Simulation summary

1. amorphous Al2O3/amorphous InGaZnO4 heterostructure, Zn atom (bonded to 4 O at 1.94 to 2.06 Å; 2.3 Å from the defect's centre; 7.0 Å into the amorphous InGaZnO4 from the interface) at an O vacancy (charge 0; 6.4 Å into the amorphous InGaZnO4 from the interface) in a stack: hybrid DFT (HSE06) (remark: one small model of the interface) ground-state Zn partial charge from intrinsic atomic orbitals 1.50 e
2. a-SiO2 on a-InGaZnO4 (model 2), Zn atom (bonded to 5 O at 1.96 to 2.21 Å; 5.1 Å into the amorphous InGaZnO4 from the interface) in a stack: hybrid DFT (HSE06) (remark: one small model of the interface) ground-state Zn partial charge from intrinsic atomic orbitals 1.54 e
3. amorphous Al2O3/amorphous InGaZn4O7 heterostructure, Zn atom (bonded to 3 O at 1.84 to 1.95 Å; 1.8 Å from the defect's centre; 1.6 Å into the amorphous InGaZn4O7 from the interface) at an O vacancy with added 2 H (charge +4; 0.1 Å into the amorphous InGaZn4O7 from the interface) in a stack: hybrid DFT (HSE06) (remark: one small model of the interface; includes a wider rearrangement of the stack; the passivant doesn't stay bonded at the defect) ground-state Zn partial charge from intrinsic atomic orbitals 1.46 e
4. amorphous HfO2/amorphous InGaZnO4 heterostructure, Zn atom (bonded to 4 O at 1.85 to 2.10 Å; 2.1 Å from the defect's centre; 1.4 Å into the amorphous HfO2 from the interface) at an O vacancy with added 2 F (charge 0; 0.8 Å into the amorphous HfO2 from the interface) in a stack: hybrid DFT (HSE06) (remark: one small model of the interface; includes a wider rearrangement of the stack; atoms move off their sites) ground-state Zn partial charge from intrinsic atomic orbitals 1.52 e
5. amorphous Al2O3/amorphous InGa3Zn2O8 heterostructure, Zn atom (bonded to 4 O at 1.90 to 2.08 Å; 3.9 Å into the amorphous InGa3Zn2O8 from the interface) in a stack: hybrid DFT (HSE06) (remark: one small model of the interface) ground-state Zn partial charge from intrinsic atomic orbitals 1.52 e
6. amorphous HfO2/amorphous In3GaZn2O8 heterostructure, Zn atom (bonded to 4 O at 1.96 to 2.00 Å and 1 Ag at 2.59 Å; bonded to the added Ag; 2.7 Å into the amorphous In3GaZn2O8 from the interface) at interstitial Ag (charge +1; 0.5 Å into the amorphous In3GaZn2O8 from the interface) in a stack: hybrid DFT (HSE06) (remark: one small model of the interface; includes a wider rearrangement of the stack; atoms move off their sites) ground-state Zn partial charge from intrinsic atomic orbitals 1.51 e
7. amorphous Al2O3/amorphous In3GaZn2O8 heterostructure, Zn atom (bonded to 4 O at 1.89 to 2.01 Å; 6.5 Å into the amorphous In3GaZn2O8 from the interface) in a stack: hybrid DFT (HSE06) (remark: one small model of the interface) ground-state Zn partial charge from intrinsic atomic orbitals 1.53 e
8. amorphous HfO2 on amorphous InGa3Zn2O8, Zn atom (bonded to 4 O at 1.90 to 2.02 Å; 6.2 Å into the amorphous InGa3Zn2O8 from the interface) in a stack: hybrid DFT (HSE06) (remark: one small model of the interface) ground-state Zn partial charge from intrinsic atomic orbitals 1.53 e